First-principles data

We ran r2SCAN+rVV10 on a surface Ir atom (bonded to 9 Ir, and to C of the adsorbate; 1.2 Å below the adsorbate-free surface's top heavy atom) beside the adsorbed product of the step Pt(MeCp)Me3 → C9H15Pt* + H* (Pt(MeCp)Me3 dissociates at a C-H bond of the ring's methyl) on (111) surface of iridium with 25% of its fcc hollows occupied by oxygen in a 2×2 superstructure (coverage 0.98 per nm²) (remark: the product may have lower forms) and found that its shortest bond length Ir-Ir is 2.72 Å, its longest bond length Ir-Ir is 2.75 Å and its bond length Ir-C (to the adsorbate) is 2.24 Å.